Simulation summary

bare Ta(110), F atom (in FS; bonded to S) of reacted SF6 (split into FS (on Ta) and 5 × F (on Ta)), coverage 0.81 per nm²
functional: r2SCAN+rVV10
remark: other products may be lower
bond length d(F-S): 1.71 Å
vertical offset Δz from the highest non-H atom of the pre-adsorption surface: 3.2 Å